* ZnBe3O4 (space group I-42m, no. 121), (103) slab, outermost layer a half layer of O, subsurface Be, from the bulk band edges: HSE electron affinity (EA) 1.66 eV
* Ag2SiS3 (space group Cmc2_1, no. 36), (110) slab, outermost layer 2 S, subsurface Si, from the bulk band edges: HSE electron affinity (EA) 4.00 eV
* KAgF4 (space group I4/mcm), (001) surface, ending in half a plane of Ag over 2 F, from the bulk band edges: r²SCAN electron affinity (EA) 7.26 eV
* Fe11O12 (space group P-1), (010) surface, ending in O over Fe4O3, from the bulk band edges: r²SCAN+U electron affinity (EA) 2.96 eV
* Sr2ZnHfS5 (space group Cmc2_1, no. 36), (100) slab, outermost layer Sr2ZnHfS5, subsurface Sr2ZnHfS5, from the bulk band edges: r²SCAN electron affinity (EA) 3.88 eV
* Tl2Fe3S4 (space group Ibam), (110) surface, ending in Tl over 2 S, from the bulk band edges: r²SCAN electron affinity (EA) 3.86 eV
* vacancy-ordered double perovskite Rb2TeI6 (space group P4/mnc, no. 128), (101) slab, outermost layer I, subsurface RbI, from the bulk band edges: HSE electron affinity (EA) 4.10 eV
* Ba3Rh(CN)3 (space group P6_3/m, no. 176), (0001) slab, outermost layer Ba3Rh(CN)3, subsurface Ba3Rh(CN)3, from the bulk band edges: HSE electron affinity (EA) 1.51 eV
* AgCuHgSiS4 (space group I-4, no. 82), (112) slab, outermost layer a half layer of S, subsurface S and AgCuHgSi, from the bulk band edges: HSE electron affinity (EA) 5.11 eV
* MgGa2SiAs4 (space group I-42m), (102) surface, ending in MgGa2SiAs4 over MgGa2SiAs4, from the bulk band edges: HSE electron affinity (EA) 3.93 eV
* Ba2TaO3N (space group Cmcm), (011) surface, ending in Ba2TaO3N over Ba2TaO3N, from the bulk band edges: HSE electron affinity (EA) 1.68 eV
* Cd4Te3S (space group Pmm2, no. 25), (010) slab, outermost layer CdTe, subsurface CdS, from the bulk band edges: r²SCAN+rVV10 electron affinity (EA) 4.65 eV